SrPdNiGa5(100) surface in Imm2, No. 44, 10.0 Å film; r2SCAN meta-GGA; workfunction 4.08 eV
Hf4NiGe in I422, neutral Ge-on-Ni antisite, 24-atom cell, from the pure elements; DFT (PBEsol); E_f -1.27 eV
RbCuFCl2 in I4/mcm, (100) surface, 3.6 Å film; DFT-LDA (remark: doubtful: the k-mesh, or the interpolation on it, may be too coarse); average DOS within approximately ±0.2 eV of the Fermi level 0.250 states/eV per atom
La4Zn2O(001) surface in I4/mmm, No. 139, 7.3 Å film; DFT (PBEsol); theoretical electronic band gap 0.00 eV
hafnium germanate in P-42_1m, No. 113; r2SCAN meta-GGA; a-axis length 4.618 Å; c lattice constant 6.137 Å
Nb6TeSe in Pm-3, No. 200; HSE06 hybrid DFT; theoretical electronic band gap 0.00 eV
LaMnNP in P4/nmm, Y substituting for La, 1 in 8; r2SCAN meta-GGA; average DOS within approximately ±0.4 eV of the Fermi level 0.183 states/eV per atom; spin polarisation of the electronic states near the Fermi level 10.03 %; total spin magnetic moment of the cell 14.91 μ_B; largest local magnetic moment (spin contribution) 2.011 μ_B
Mg4Nb4FeRu3Ni4 in P-43m, No. 215; DFT (PBEsol); average volume per atom 14.1 A^3/atom
Ca6FeN5 in P63/mcm; HISS; largest local magnetic moment (spin contribution) 2.650 μ_B
PrGeSi in Imma, No. 74; DFT (PBEsol); unit-cell parameter b 4.057 Å; crystallographic density Dx 6.564 g/cm³; mean nearest-neighbour distance 2.622 Å; minimum distance between any two atoms 2.326 Å
Nb4Mo8IrRh3 in Cm, No. 8; r2SCAN meta-GGA; crystallographic density Dx 10.75 g/cm³; mean nearest-neighbour distance 2.572 Å; a-axis length 10.05 Å; unit-cell parameter b 10.02 Å; c lattice constant 7.077 Å; interaxial angle β in the conventional cell 134.7 deg
In3PAs2 in P2_1, No. 4, neutral missing In atom (v_{In}) (site 2 of 3), 24-atom cell, from the pure elements; r2SCAN+D3(BJ)-ATM; E_f 4.29 eV